ordered Sn0.25Ge0.75Se0.125S0.875 (space group Cm) by DFT (LDA) (remark: doubtful: it includes the strain energy of another functional's geometry) => ΔH_mix relative to SnGe3Se4 (Pm) and SnGe3S4 (Pm) 2.568 meV atom⁻¹